Q: What does PBEsol give for AgAl in Cmme?
A: The λ<sub>ep</sub> is 0.348 and the electron MFP at 300 K is 12.93 nm.

Q: What does r²SCAN give for W in Im-3m (+2.25% uniaxial deformation along [110], cell otherwise fixed)?
A: The λ<sub>ep</sub> is 0.264 and the electron MFP at 300 K is 18.18 nm.
In experiments on unstrained W (Im-3m), the electron–phonon coupling constant is 0.28 (bulk value).

Q: What does r²SCAN give for Nb<sub>5</sub>Sn in Cmmm?
A: The λ<sub>ep</sub> is 0.713 and the electron MFP at 300 K is 3.098 nm.

Task: estimate the PBEsol result for Nb<sub>2</sub>CuSn in P4/mmm (remark: doubtful).
Answer: λ<sub>ep</sub> 0.396

Task: estimate the r²SCAN result for TaWMo<sub>2</sub>C<sub>4</sub> in Pmm2.
Answer: λ<sub>ep</sub> 0.340 and electron MFP at 300 K 7.843 nm

Q: What does r²SCAN give for AgTaPt<sub>2</sub> in Pmm2?
A: The λ<sub>ep</sub> is 0.497 and the electron MFP at 300 K is 6.605 nm.

Task: estimate the PBEsol result for EuGe2-type BaSi<sub>2</sub> (ε_[11-20] = -1.6%, uniaxial).
Answer: λ<sub>ep</sub> 0.404 and electron MFP at 300 K 8.113 nm

Q: What does PBEsol give for NbW in Cmm2?
A: The λ<sub>ep</sub> is 0.314 and the electron MFP at 300 K is 12.28 nm.